First-principles data

HSE06-D3(BJ)//r²SCAN+rVV10 run on hydroxylated α-cristobalite SiO2(101) (single silanols, 4.9 OH/nm²), reaction Y-O-H* + Sn(NMe2)4 → Y-O-Sn(NMe2)3* + HNMe2 (next cycle's ligand exchange; following O-H* + YCp3 → O-Y(C5H5)2* + CpH and then O-Y(C5H5)2* + H2O → O-Y(C5H5)(OH)* + CpH and then O-Y(C5H5)(OH)* + H2O → O-Y(OH)2* + CpH; the grafted Y is bonded to three O and one OH of the surface), simulation cell of area 1.63 nm² (remark: a surface group had already gained or lost an atom, unlike in the equation; the starting fragment isn't quite the equation's) finished: lowest unoccupied level of the slab (after the step, with any gaseous product gone, relative to vacuum) = -1.10 eV
HSE06-D3(BJ)//r²SCAN+rVV10 run on slab of Ge(111) whose top-layer atoms are each capped with one H, etch step (*Ge)SiHCl2 → *GeH + SiCl2(g) (SiCl2 leaving), in-plane cell area of 1.25 nm² (remark: its k-points omit Γ, so the gap may be too wide) finished: lowest unoccupied level of the slab (after the step, with any gaseous product gone, relative to vacuum) = -3.05 eV
HSE06-D3(BJ)//r²SCAN+rVV10 run on Si(100)-2×1 surface with one OH and one H per dimer and all OH groups aligned on one side of the row, reaction O-H* + O-GaMe2* → (O)2GaMe* + CH4 (later ligand exchange; following O-H* + GaMe3 → O-GaMe2* + CH4; the grafted Ga is bonded to one O and one OH of the surface), simulation cell of area 1.18 nm² (remark: its k-points omit Γ, so the gap may be too wide) finished: lowest unoccupied level of the slab (after the step, with any gaseous product gone, relative to vacuum) = -2.93 eV